Relaxed structures from a DFT study of Y on Al's site in Al7BN8 (Cm)

They can include metastable forms and reference structures, such as a clean host or a free molecule. Learned potentials proposed many of the starting structures, and made any amorphous part.

A periodic cell (Al41B6N48Y, charge -4), relaxed in HSE06:
96
Lattice="9.7657 0 0.0055 4.8829 -9.1373 0.0027 -0.0177 0 -10.5579" pbc="T T T"
Al 5.042 -0.066 -10.554
Al 4.882 -3.079 -10.544
N 7.995 -3.064 -10.492
Al 9.864 -3.033 -10.525
N 10.315 -7.617 -9.655
Al 12.247 -7.593 -9.698
Al 2.482 -4.606 -9.696
N 5.241 -7.641 -9.639
Y 7.437 -7.561 -9.579
N 5.516 -4.58 -9.638
Al 7.461 -4.637 -9.554
N 10.388 -4.555 -9.646
N 5.492 -1.59 -9.596
Al 7.36 -1.594 -9.58
Al 2.496 -1.541 -9.635
N 10.368 -1.482 -9.623
N 3.057 -4.696 -7.878
Al 4.988 -4.573 -7.856
Al 9.718 -4.616 -7.892
Al 4.886 -7.597 -7.827
Al 9.781 -7.57 -7.824
N 12.748 -7.479 -7.842
N 7.915 -1.558 -7.753
N 3.016 -1.461 -7.772
Al 4.922 -1.497 -7.829
Al 9.829 -1.54 -7.831
N 7.848 -4.181 -7.665
N 7.944 -7.932 -7.469
Al 7.472 -6.055 -7.108
B 12.227 -6.091 -7.064
N 10.417 -9.122 -6.978
N 5.573 -6.098 -7.004
N 10.605 -6.07 -7.026
Al 2.485 -3.124 -6.978
N 10.406 -3.082 -7.006
N 5.669 -2.998 -6.982
N 0.79 -0.019 -6.984
Al 12.246 -9.071 -6.938
B 7.336 -2.947 -6.942
B 2.472 -0.043 -6.883
N 12.749 -6.092 -5.623
N 7.86 -2.964 -5.361
Al 9.761 -9.128 -5.256
Al 4.851 -6.093 -5.268
N 8.03 -6.063 -5.294
Al 9.916 -6.084 -5.268
Al 9.765 -3.064 -5.278
N 2.972 -0.096 -5.305
N 12.882 -9.071 -5.2
N 3.108 -3.121 -5.236
Al 4.976 -3.037 -5.248
Al 0.106 -0.005 -5.238
N 5.52 -7.604 -4.374
Al 7.397 -7.584 -4.409
N 10.398 -7.627 -4.36
N 5.503 -4.574 -4.382
Al 7.375 -4.566 -4.428
N 10.406 -4.549 -4.358
Al 12.331 -7.477 -4.265
Al 2.564 -4.711 -4.286
Al 2.473 -1.637 -4.335
N 10.355 -1.563 -4.34
N 5.485 -1.497 -4.337
Al 7.37 -1.443 -4.32
Al 4.878 -7.581 -2.608
Al 9.867 -7.613 -2.58
N 7.943 -7.501 -2.577
N 7.931 -4.659 -2.627
Al 4.869 -4.604 -2.613
Al 9.861 -4.576 -2.588
Al 4.929 -1.567 -2.563
Al 9.819 -1.506 -2.56
N 3.018 -1.642 -2.529
N 7.913 -1.468 -2.484
N 12.764 -7.975 -2.399
N 2.992 -4.237 -2.422
Al 12.331 -6.099 -1.919
Al 7.387 -9.136 -1.751
N 5.718 -6.085 -1.754
B 7.379 -6.017 -1.804
N 5.536 -9.112 -1.717
N 10.461 -6.093 -1.743
N 5.536 -3.086 -1.715
Al 7.381 -3.109 -1.679
B 2.47 -3.002 -1.698
N 10.563 -3.014 -1.711
N 5.699 -0.053 -1.744
B 7.336 -0.086 -1.699
N 7.937 -5.908 -0.413
N 12.848 -6.087 -0.071
N 2.997 -3.05 -0.096
N 3.229 -0.191 -0.088
N 7.811 -0.08 -0.089
Al 4.948 -6.076 -0.017
Al 9.774 -6.045 -0.015
Al 9.699 -0.016 -0.011

A periodic cell (Al41B6N48Y, charge -3, net moment 1 μB), relaxed in HSE06 with forces of up to 0.22 eV/Å left:
96
Lattice="9.7657 0 0.0055 4.8829 -9.1373 0.0027 -0.0177 0 -10.5579" pbc="T T T"
Al 9.749 -6.043 -10.55
Al 4.898 -3.075 -10.543
N 8.017 -3.057 -10.502
Al 9.886 -3.038 -10.529
Al 12.255 -7.593 -9.665
Al 2.494 -4.608 -9.665
Al 2.514 -1.554 -9.651
N 5.247 -7.642 -9.638
Y 7.454 -7.576 -9.579
N 10.328 -7.617 -9.648
N 5.527 -4.574 -9.639
Al 7.472 -4.63 -9.561
N 10.404 -4.555 -9.639
N 5.512 -1.587 -9.605
Al 7.379 -1.586 -9.595
N 10.386 -1.486 -9.63
Al 5.002 -4.568 -7.857
Al 9.727 -4.623 -7.89
Al 4.904 -7.601 -7.827
Al 9.791 -7.561 -7.818
N 12.766 -7.472 -7.806
N 3.07 -4.705 -7.842
N 7.928 -1.558 -7.768
N 3.029 -1.465 -7.789
Al 4.934 -1.493 -7.838
Al 9.843 -1.541 -7.838
N 7.856 -4.184 -7.673
N 7.955 -7.93 -7.46
Al 7.492 -6.054 -7.112
N 10.426 -9.12 -6.98
N 5.591 -6.096 -7.013
N 10.631 -6.069 -7.002
B 12.239 -6.09 -7.026
Al 2.491 -3.11 -6.989
N 10.413 -3.083 -7.008
N 5.681 -2.995 -6.988
B 7.339 -2.95 -6.952
N 0.803 -0.019 -6.985
Al 12.255 -9.085 -6.948
B 2.475 -0.039 -6.886
N 12.775 -6.093 -5.531
N 7.864 -2.969 -5.366
Al 9.761 -9.131 -5.263
Al 4.895 -6.09 -5.292
N 8.033 -6.062 -5.289
Al 9.91 -6.083 -5.264
Al 9.764 -3.058 -5.286
Al 4.989 -3.03 -5.256
N 2.975 -0.09 -5.306
N 12.891 -9.092 -5.21
N 3.117 -3.1 -5.248
Al 0.117 -0.008 -5.244
N 5.516 -7.596 -4.372
Al 7.401 -7.584 -4.413
N 10.4 -7.628 -4.358
N 5.5 -4.576 -4.381
Al 7.379 -4.564 -4.432
N 10.406 -4.544 -4.357
Al 12.307 -7.546 -4.307
Al 2.54 -4.639 -4.329
Al 2.48 -1.623 -4.341
N 10.365 -1.563 -4.343
N 5.495 -1.496 -4.34
Al 7.378 -1.456 -4.328
Al 4.941 -7.607 -2.595
Al 9.855 -7.608 -2.58
N 7.94 -7.511 -2.582
N 7.928 -4.651 -2.629
Al 4.928 -4.572 -2.603
Al 9.851 -4.579 -2.587
Al 4.948 -1.552 -2.567
Al 9.838 -1.518 -2.563
N 3.03 -4.325 -2.466
N 3.034 -1.68 -2.535
N 7.93 -1.432 -2.492
N 12.804 -7.886 -2.443
N 5.707 -6.08 -1.762
Al 12.305 -6.1 -1.822
B 7.379 -6.01 -1.807
Al 2.525 -0.023 -1.758
N 5.727 -0.027 -1.757
N 5.557 -9.129 -1.715
N 10.454 -6.093 -1.732
N 5.557 -3.065 -1.714
Al 7.402 -3.083 -1.682
B 2.486 -3.041 -1.713
N 10.59 -3.036 -1.722
B 7.354 -0.05 -1.714
N 7.931 -5.905 -0.417
N 3.013 -3.078 -0.116
N 3.258 -0.211 -0.105
N 7.827 -0.055 -0.109
Al 4.964 -6.075 -0.007
N 12.859 -6.089 -0.034
Al 5.087 -0.061 -0.002
Al 9.716 -0.019 -0.008

A periodic cell (Al41B6N48Y), relaxed in DD-RSH-CAM with forces of up to 0.17 eV/Å left:
96
Lattice="9.7657 0 0.0055 4.8829 -9.1373 0.0027 -0.0177 0 -10.5579" pbc="T T T"
N 12.846 -6.084 -10.548
N 8.02 -3.003 -10.524
Al 9.901 -3.033 -10.536
Al 7.399 -4.564 -9.759
Al 2.526 -4.588 -9.653
N 10.454 -4.56 -9.68
Al 2.487 -1.536 -9.664
N 5.298 -7.626 -9.627
N 10.276 -7.567 -9.621
Al 12.231 -7.563 -9.634
Y 7.493 -7.528 -9.57
N 5.502 -4.543 -9.646
N 5.499 -1.556 -9.611
Al 7.355 -1.555 -9.623
N 10.357 -1.48 -9.624
N 8.097 -5.118 -8.18
Al 9.853 -4.68 -7.937
Al 5.021 -4.585 -7.854
Al 4.911 -1.487 -7.861
Al 4.901 -7.609 -7.831
Al 9.861 -7.626 -7.769
N 12.768 -7.478 -7.772
N 3.085 -4.706 -7.796
Al 9.855 -1.551 -7.836
N 3.017 -1.45 -7.791
N 7.892 -1.628 -7.728
N 7.997 -7.906 -7.474
N 5.558 -6.11 -6.981
N 10.653 -6.104 -6.982
B 12.232 -6.098 -6.965
Al 2.471 -3.093 -6.997
N 10.377 -3.116 -7.036
N 5.739 -2.98 -6.976
N 0.806 -0.017 -6.989
N 5.556 -0.027 -6.96
Al 12.256 -9.078 -6.93
Al 7.407 -6.219 -6.938
B 2.484 -0.034 -6.893
B 7.198 -2.622 -6.777
N 12.762 -6.091 -5.379
N 7.83 -2.959 -5.432
Al 4.885 -6.092 -5.27
Al 9.895 -6.08 -5.252
N 3.106 -3.057 -5.271
Al 9.755 -3.044 -5.31
N 2.962 -0.066 -5.301
Al 4.857 -0.005 -5.253
Al 5.012 -9.136 -5.236
N 12.898 -9.114 -5.221
N 8.017 -6.06 -5.226
Al 4.966 -3.03 -5.228
N 5.503 -7.586 -4.353
Al 7.383 -7.583 -4.356
N 10.378 -7.635 -4.363
N 5.48 -4.574 -4.373
Al 7.347 -4.56 -4.411
Al 2.49 -4.541 -4.371
N 10.376 -4.524 -4.378
N 10.348 -1.564 -4.354
Al 12.258 -7.627 -4.342
Al 2.463 -1.598 -4.344
N 5.494 -1.497 -4.335
Al 7.366 -1.43 -4.303
Al 4.972 -7.616 -2.575
Al 9.837 -7.594 -2.586
N 7.92 -4.604 -2.626
Al 9.832 -4.556 -2.607
Al 4.963 -4.541 -2.584
Al 4.942 -1.532 -2.565
Al 9.844 -1.506 -2.567
N 12.816 -7.739 -2.506
N 7.926 -7.49 -2.544
N 3.048 -4.434 -2.534
N 3.028 -1.692 -2.538
N 7.928 -1.365 -2.495
N 5.703 -6.069 -1.752
N 10.45 -6.075 -1.772
B 7.374 -6.021 -1.794
N 5.548 -9.131 -1.704
N 10.604 -9.127 -1.75
B 12.216 -9.126 -1.715
Al 12.273 -6.078 -1.722
B 2.466 -3.05 -1.73
N 5.556 -3.033 -1.71
Al 7.396 -3.021 -1.703
N 10.596 -3.039 -1.738
Al 2.509 -0.029 -1.738
N 7.954 -5.89 -0.402
N 12.7 -9.134 -0.103
Al 9.812 -6.01 -0.057
N 3.006 -3.067 -0.14
N 3.22 -0.164 -0.076
Al 14.601 -9.134 0.006
Al 4.96 -6.074 0.003
Al 4.894 -3.04 0.001
Al 5.061 -0.027 0.001

A periodic cell (Al41B6N48Y, charge -3, net moment 1 μB), relaxed in DD-RSH-CAM with forces of up to 0.44 eV/Å left:
96
Lattice="9.7657 0 0.0055 4.8829 -9.1373 0.0027 -0.0177 0 -10.5579" pbc="T T T"
Al 4.899 -3.073 -10.545
N 8.015 -3.061 -10.501
Al 9.885 -3.039 -10.528
Al 12.255 -7.591 -9.666
Al 2.492 -4.607 -9.665
Al 2.515 -1.553 -9.656
N 5.258 -7.641 -9.638
Y 7.461 -7.565 -9.572
N 10.328 -7.619 -9.648
N 5.521 -4.574 -9.639
Al 7.464 -4.63 -9.563
N 10.402 -4.556 -9.64
N 5.514 -1.585 -9.607
Al 7.379 -1.587 -9.598
N 10.387 -1.487 -9.632
Al 5.003 -4.571 -7.857
Al 9.732 -4.616 -7.888
Al 4.904 -7.597 -7.828
Al 9.794 -7.569 -7.818
N 12.767 -7.473 -7.805
N 3.07 -4.703 -7.841
N 7.932 -1.556 -7.771
N 3.034 -1.468 -7.794
Al 4.938 -1.495 -7.84
Al 9.847 -1.542 -7.84
N 7.859 -4.184 -7.672
N 7.954 -7.931 -7.463
Al 7.484 -6.056 -7.113
N 10.428 -9.123 -6.979
N 5.587 -6.096 -7.011
N 10.627 -6.072 -7.003
B 12.236 -6.091 -7.021
Al 2.492 -3.106 -6.988
N 10.417 -3.08 -7.007
N 5.68 -2.998 -6.987
B 7.341 -2.954 -6.953
N 0.801 -0.019 -6.984
Al 12.254 -9.088 -6.947
B 2.476 -0.033 -6.882
N 12.774 -6.092 -5.528
N 7.867 -2.97 -5.363
Al 9.763 -9.133 -5.264
Al 4.894 -6.091 -5.291
N 8.029 -6.063 -5.294
Al 9.907 -6.084 -5.264
Al 9.766 -3.057 -5.287
Al 4.989 -3.032 -5.255
N 2.978 -0.088 -5.303
N 12.891 -9.093 -5.212
N 3.117 -3.099 -5.248
Al 0.117 -0.009 -5.242
N 5.514 -7.598 -4.37
Al 7.398 -7.582 -4.412
N 10.398 -7.629 -4.36
N 5.499 -4.576 -4.38
Al 7.378 -4.567 -4.433
N 10.403 -4.546 -4.36
Al 12.303 -7.553 -4.311
Al 2.535 -4.632 -4.333
Al 2.48 -1.624 -4.343
N 10.365 -1.563 -4.342
N 5.495 -1.497 -4.341
Al 7.377 -1.456 -4.33
Al 4.945 -7.613 -2.593
Al 9.856 -7.607 -2.582
N 7.942 -7.515 -2.584
Al 4.93 -4.567 -2.603
N 7.929 -4.647 -2.629
Al 9.853 -4.583 -2.589
Al 4.952 -1.554 -2.568
Al 9.841 -1.517 -2.564
N 3.03 -4.327 -2.467
N 3.037 -1.678 -2.538
N 7.932 -1.431 -2.494
N 12.806 -7.883 -2.443
N 5.702 -6.08 -1.761
Al 12.299 -6.099 -1.814
B 7.378 -6.004 -1.801
Al 2.526 -0.027 -1.755
N 5.725 -0.028 -1.755
N 5.56 -9.132 -1.713
N 10.452 -6.093 -1.733
N 5.558 -3.064 -1.714
Al 7.4 -3.08 -1.68
B 2.486 -3.044 -1.717
N 10.586 -3.039 -1.722
B 7.354 -0.045 -1.715
N 7.929 -5.909 -0.415
N 3.015 -3.077 -0.117
N 3.254 -0.201 -0.1
N 7.832 -0.052 -0.108
Al 4.962 -6.076 -0.004
N 12.858 -6.089 -0.032
Al 9.766 -6.045 0.005
Al 5.083 -0.061 -0.001
Al 9.718 -0.018 -0.007

A periodic cell (Al41B6N48Y, charge -4), relaxed in DD-RSH-CAM:
96
Lattice="9.7657 0 0.0055 4.8829 -9.1373 0.0027 -0.0177 0 -10.5579" pbc="T T T"
Al 4.884 -3.078 -10.545
N 7.995 -3.062 -10.493
Al 9.864 -3.033 -10.525
N 10.314 -7.618 -9.656
Al 12.245 -7.593 -9.697
Al 2.48 -4.606 -9.695
N 5.24 -7.639 -9.639
Y 7.437 -7.56 -9.579
N 5.513 -4.579 -9.638
Al 7.457 -4.632 -9.557
N 10.387 -4.555 -9.647
N 5.495 -1.589 -9.598
Al 7.361 -1.593 -9.582
Al 2.497 -1.544 -9.638
N 10.37 -1.483 -9.624
N 3.056 -4.693 -7.878
Al 4.985 -4.575 -7.857
Al 9.722 -4.613 -7.891
Al 4.884 -7.595 -7.829
Al 9.784 -7.574 -7.823
N 12.747 -7.482 -7.841
N 7.917 -1.557 -7.756
N 3.02 -1.464 -7.776
Al 4.925 -1.498 -7.83
Al 9.832 -1.54 -7.832
N 7.851 -4.184 -7.666
N 7.946 -7.93 -7.469
Al 7.467 -6.055 -7.102
B 12.225 -6.093 -7.058
N 10.418 -9.124 -6.977
N 5.57 -6.097 -7.004
N 10.601 -6.072 -7.023
Al 2.485 -3.121 -6.978
N 10.408 -3.08 -7.005
N 5.668 -2.999 -6.982
N 0.788 -0.017 -6.983
Al 12.246 -9.074 -6.938
B 7.338 -2.953 -6.943
B 2.475 -0.036 -6.882
N 12.748 -6.092 -5.621
N 7.863 -2.966 -5.36
Al 9.763 -9.129 -5.256
Al 4.851 -6.093 -5.268
N 8.027 -6.064 -5.29
Al 9.912 -6.085 -5.266
Al 9.767 -3.063 -5.278
N 2.975 -0.094 -5.305
N 12.882 -9.074 -5.201
N 3.108 -3.119 -5.236
Al 4.977 -3.037 -5.248
Al 0.105 -0.005 -5.238
N 5.518 -7.605 -4.373
Al 7.394 -7.584 -4.406
N 10.395 -7.627 -4.36
N 5.502 -4.572 -4.382
Al 7.373 -4.567 -4.426
N 10.403 -4.55 -4.359
Al 12.328 -7.481 -4.268
Al 2.56 -4.707 -4.289
Al 2.473 -1.635 -4.337
N 10.357 -1.562 -4.341
N 5.486 -1.499 -4.338
Al 7.371 -1.445 -4.322
Al 4.882 -7.584 -2.607
Al 9.866 -7.612 -2.581
N 7.944 -7.507 -2.577
N 7.93 -4.656 -2.626
Al 4.872 -4.601 -2.613
Al 9.861 -4.577 -2.589
Al 4.933 -1.566 -2.564
Al 9.821 -1.506 -2.561
N 3.021 -1.641 -2.531
N 7.915 -1.468 -2.487
N 12.766 -7.972 -2.4
N 2.993 -4.24 -2.423
Al 12.326 -6.099 -1.913
N 5.713 -6.084 -1.752
B 7.378 -6.013 -1.798
Al 2.505 -0.004 -1.753
N 5.538 -9.114 -1.716
N 10.459 -6.093 -1.744
N 5.537 -3.084 -1.715
Al 7.38 -3.105 -1.679
B 2.472 -3.007 -1.702
N 10.562 -3.014 -1.711
N 5.698 -0.052 -1.743
B 7.338 -0.081 -1.702
N 7.937 -5.906 -0.411
N 12.846 -6.087 -0.067
N 3 -3.052 -0.095
N 3.229 -0.194 -0.089
N 7.815 -0.078 -0.087
Al 4.945 -6.076 -0.014
Al 9.773 -6.044 -0.015
Al 5.058 -0.066 0.003
Al 9.7 -0.015 -0.01

A periodic cell (Al41B6N48Y, charge +1, net moment 1 μB), relaxed in DD-RSH-CAM with forces of up to 0.16 eV/Å left:
96
Lattice="9.7657 0 0.0055 4.8829 -9.1373 0.0027 -0.0177 0 -10.5579" pbc="T T T"
N 8.02 -3.016 -10.523
Al 9.903 -3.032 -10.543
Al 7.39 -4.569 -9.772
Al 12.242 -7.566 -9.651
Al 2.527 -4.586 -9.663
N 10.453 -4.563 -9.686
Al 2.474 -1.526 -9.674
N 5.339 -7.623 -9.621
N 10.272 -7.567 -9.619
N 5.503 -4.542 -9.647
N 5.49 -1.554 -9.611
Al 7.351 -1.557 -9.634
N 10.35 -1.483 -9.626
Y 7.537 -7.487 -9.503
N 8.117 -5.217 -8.227
Al 9.857 -4.691 -7.948
Al 5.003 -4.581 -7.863
Al 4.91 -1.491 -7.862
Al 4.891 -7.614 -7.838
Al 9.977 -7.614 -7.778
N 12.76 -7.484 -7.779
N 3.08 -4.705 -7.8
Al 9.835 -1.57 -7.849
N 2.999 -1.445 -7.785
N 7.881 -1.637 -7.731
N 8.007 -7.946 -7.34
N 5.547 -6.11 -6.987
N 10.663 -6.094 -6.974
B 12.244 -6.089 -6.959
Al 2.458 -3.104 -6.996
N 10.364 -3.127 -7.042
N 5.736 -2.983 -6.977
N 0.799 -0.037 -6.999
N 5.559 -0.028 -6.961
Al 12.266 -9.09 -6.93
Al 7.371 -6.147 -6.904
B 2.431 -0.135 -6.901
B 7.189 -2.614 -6.769
N 12.762 -6.088 -5.382
N 7.828 -2.96 -5.432
Al 4.878 -6.09 -5.265
N 3.105 -3.049 -5.275
Al 9.756 -3.041 -5.31
N 2.974 -0.044 -5.343
Al 5.004 -9.135 -5.236
N 12.896 -9.114 -5.222
N 8.028 -6.058 -5.229
Al 9.911 -6.074 -5.243
Al 4.965 -3.031 -5.227
Al 4.881 -0.006 -5.247
N 5.503 -7.587 -4.36
Al 7.377 -7.574 -4.355
N 10.38 -7.634 -4.363
N 5.483 -4.576 -4.376
Al 7.349 -4.552 -4.397
Al 2.491 -4.534 -4.367
N 10.377 -4.519 -4.379
N 10.356 -1.556 -4.36
Al 12.26 -7.626 -4.339
Al 2.465 -1.598 -4.339
N 5.493 -1.497 -4.336
Al 7.367 -1.431 -4.298
Al 4.967 -7.616 -2.577
Al 9.839 -7.592 -2.586
N 7.926 -7.486 -2.556
N 7.923 -4.614 -2.617
Al 9.838 -4.553 -2.607
Al 4.964 -4.539 -2.585
Al 4.945 -1.53 -2.562
Al 9.848 -1.501 -2.567
N 12.815 -7.738 -2.508
N 3.049 -4.428 -2.535
N 3.032 -1.673 -2.536
N 7.932 -1.365 -2.494
N 5.706 -6.07 -1.762
N 10.451 -6.073 -1.773
B 7.366 -6.035 -1.811
N 5.549 -9.126 -1.706
N 10.603 -9.124 -1.746
B 12.219 -9.123 -1.716
Al 12.277 -6.075 -1.725
B 2.465 -3.047 -1.731
N 5.557 -3.032 -1.712
Al 7.395 -3.021 -1.705
N 10.599 -3.035 -1.741
Al 2.508 -0.012 -1.729
N 7.934 -5.928 -0.405
N 12.708 -9.134 -0.102
Al 9.816 -6.007 -0.066
N 3.005 -3.056 -0.141
N 3.206 -0.124 -0.051
Al 14.616 -9.128 0.006
Al 4.974 -6.078 -0.005
N 12.875 -6.085 0.007
Al 4.892 -3.039 -0.004
Al 5.052 -0.03 -0.001
